First-principles data

We ran rVV10 on PoSe2 (P-1) and found that its volume is 29.8 Å³/atom.